DFT results

We ran DFT-HSE06 on the rubidium sodium sulfide RbNaS$_{2}$ (P$\bar{6}$2m, no. 189) and found that its theoretical band-gap energy is 2.31 eV. We ran DFT-r2SCAN on Be$_{4}$P$_{2}$S (I$\bar{4}$m2, no. 119) and found that its theoretical band-gap energy is 1.40 eV. We ran DFT-HSE06 on the zinc oxide ZnO (P6$_{2}$22, no. 180) and found that its theoretical band-gap energy is 2.07 eV. As measured, ZnO (adamantine, P63mc) has a band gap of 3.3 eV (300 K). We ran DFT-HSE06 on the Ti-Pt-Pb compound TiPtPb (F$\bar{4}$3m, no. 216) and found that its theoretical band-gap energy is 1.10 eV.